DFT results

C6H16B10 (P-1) / r²SCAN+rVV10 / energy separation between the two highest valence bands 0.10 eV
Ba4N2BrCl (R-3m) / r²SCAN+rVV10 / energy separation between the two highest valence bands 0.01 eV
C18H20Cl6N2O2Pt (P-1) / r²SCAN+rVV10 / energy separation between the two highest valence bands 0.00 eV
pyrochlore AgSbO3 / DFT (r2SCAN) / energy separation between the two highest valence bands 0.00 eV